{"compound": "4H-SiC", "space_group": "P63mc", "system": "interstitial Fe, 4H polytype, charge -2, no free-carrier scattering, 1e20 defects/cm³, averaged over directions", "method": "PBEsol (partly with r2SCAN force constants) + T-matrix and Boltzmann transport", "remark": "the same calculation in r2SCAN missed its lab check on dopants that give free carriers; the defect's scattering is probably a little low; from a small supercell, whose images affect the defect strongly", "lattice thermal conductivity at 300 K (free paths limited by boundaries to 20 nm) [W/(m K)]": 23.7, "lattice thermal conductivity at 300 K (free paths limited by boundaries to 100 nm) [W/(m K)]": 49.1, "lattice thermal conductivity at 300 K (free paths limited by boundaries to 1000 nm) [W/(m K)]": 90.0}